[r²SCAN] AsPdV6 (Pm-3): plasma frequency = 2.87 eV, rms Fermi velocity = 2.19 ×10⁵ m/s, resistivity times mean free path = 14.0 ×10⁻¹⁶ Ω m², spin polarisation of current = -28 %
[r²SCAN] Na3CmF8 (I4/mmm): plasma frequency = 1.07 eV, rms Fermi velocity = 1.23 ×10⁵ m/s, resistivity times mean free path = 57.0 ×10⁻¹⁶ Ω m², lowest plasma frequency = 0.21 eV, highest plasma frequency = 1.30 eV, resistivity times mean free path along best axis = 38.9 ×10⁻¹⁶ Ω m²